inverse trirutile Cr₂TeO₆; r2SCAN+U; elongation of the equilibrium morphology 1.18; degree of flatness of the equilibrium particle shape 1; ⟨γ⟩_Wulff 1.52 J m-2; formation energy at a particle size of 5 nm -1.777 eV per atom
perovskite-type GdRh₃B; r2SCAN+rVV10; elongation of the equilibrium morphology 1; degree of flatness of the equilibrium particle shape 1; percentage of total facet area from the dominant form in the equilibrium morphology 33 %; ⟨γ⟩_Wulff 2.50 J m-2; formation energy at a particle size of 5 nm -0.507 eV per atom; particle sphericity from the Wulff construction 0.97
Hf₂NbSi₂ (P4/mbm); r2SCAN meta-GGA; elongation of the equilibrium morphology 1; degree of flatness of the equilibrium particle shape 1.02; ⟨γ⟩_Wulff 2.338 J m-2; formation energy at a particle size of 5 nm -0.548 eV per atom; particle sphericity from the Wulff construction 0.96
Bi2ZnO4 (C2/m); r2SCAN+rVV10; elongation of the equilibrium morphology 1.04; degree of flatness of the equilibrium particle shape 1.532; percentage of total facet area from the dominant form in the equilibrium morphology 39 %; ⟨γ⟩_Wulff 0.51 J m-2; formation energy at a particle size of 5 nm -1.313 eV per atom; particle sphericity from the Wulff construction 0.84
Pt3ZnB (R-3m); r2SCAN meta-GGA; elongation of the equilibrium morphology 1; degree of flatness of the equilibrium particle shape 1.11; percentage of total facet area from the dominant form in the equilibrium morphology 28 %; ⟨γ⟩_Wulff 1.47 J m-2; formation energy at a particle size of 5 nm -0.261 eV per atom; particle sphericity from the Wulff construction 0.95
BiPd₂Te₂ (P6₃/mmc); r2SCAN+rVV10; elongation of the equilibrium morphology 1; degree of flatness of the equilibrium particle shape 2.19; percentage of total facet area from the dominant form in the equilibrium morphology 43 %; ⟨γ⟩_Wulff 0.577 J m-2; formation energy at a particle size of 5 nm -0.215 eV per atom; particle sphericity from the Wulff construction 0.84
SrSi₄O₉ (P6̄c2); r2SCAN meta-GGA (remark: with most of the surface rearranged); elongation of the equilibrium morphology 1; ⟨γ⟩_Wulff 1.355 J m-2; formation energy at a particle size of 5 nm -2.943 eV per atom
defect chalcopyrite ZnIn₂Te₄; r2SCAN+rVV10; elongation of the equilibrium morphology 1.06; degree of flatness of the equilibrium particle shape 1; percentage of total facet area from the dominant form in the equilibrium morphology 45 %; ⟨γ⟩_Wulff 0.50 J m-2; formation energy at a particle size of 5 nm -0.340 eV per atom; particle sphericity from the Wulff construction 0.95
LaLuO₂ (R3̄m); r2SCAN+rVV10; elongation of the equilibrium morphology 1.02; degree of flatness of the equilibrium particle shape 1; percentage of total facet area from the dominant form in the equilibrium morphology 50 %; ⟨γ⟩_Wulff 1.342 J m-2; formation energy at a particle size of 5 nm -3.038 eV per atom; particle sphericity from the Wulff construction 0.92
FeCoB (Fmmm); r2SCAN meta-GGA; elongation of the equilibrium morphology 1.04; degree of flatness of the equilibrium particle shape 1.03; ⟨γ⟩_Wulff 2.63 J m-2; formation energy at a particle size of 5 nm -0.031 eV per atom; particle sphericity from the Wulff construction 0.96
MnZnGe (P4/nmm); r2SCAN meta-GGA; elongation of the equilibrium morphology 1; degree of flatness of the equilibrium particle shape 1.05; percentage of total facet area from the dominant form in the equilibrium morphology 41 %; ⟨γ⟩_Wulff 0.99 J m-2; formation energy at a particle size of 5 nm 0.047 eV per atom; particle sphericity from the Wulff construction 0.94
CuIn₂PS₂ (I4̄m2); r2SCAN meta-GGA; elongation of the equilibrium morphology 1; degree of flatness of the equilibrium particle shape 2.03; percentage of total facet area from the dominant form in the equilibrium morphology 41 %; ⟨γ⟩_Wulff 0.47 J m-2; formation energy at a particle size of 5 nm -0.443 eV per atom; particle sphericity from the Wulff construction 0.83
Zr₁₀C₉ (C2/c); r2SCAN meta-GGA; elongation of the equilibrium morphology 1; degree of flatness of the equilibrium particle shape 1; percentage of total facet area from the dominant form in the equilibrium morphology 65 %; ⟨γ⟩_Wulff 1.77 J m-2; formation energy at a particle size of 5 nm -0.761 eV per atom; particle sphericity from the Wulff construction 0.81
ScZr₄N₄ (I4/m); r2SCAN meta-GGA; elongation of the equilibrium morphology 1; degree of flatness of the equilibrium particle shape 1.03; percentage of total facet area from the dominant form in the equilibrium morphology 60 %; ⟨γ⟩_Wulff 1.607 J m-2; formation energy at a particle size of 5 nm -1.589 eV per atom; particle sphericity from the Wulff construction 0.82
Ba2Zn3 (Immm); r2SCAN+rVV10; elongation of the equilibrium morphology 1.14; degree of flatness of the equilibrium particle shape 1.09; percentage of total facet area from the dominant form in the equilibrium morphology 20 %; ⟨γ⟩_Wulff 0.66 J m-2; formation energy at a particle size of 5 nm -0.058 eV per atom; particle sphericity from the Wulff construction 0.95
Ti₆Sn₂As (P6̄2m); r2SCAN meta-GGA; elongation of the equilibrium morphology 1; degree of flatness of the equilibrium particle shape 1.08; percentage of total facet area from the dominant form in the equilibrium morphology 51.2 %; ⟨γ⟩_Wulff 1.74 J m-2; formation energy at a particle size of 5 nm -0.325 eV per atom; particle sphericity from the Wulff construction 0.96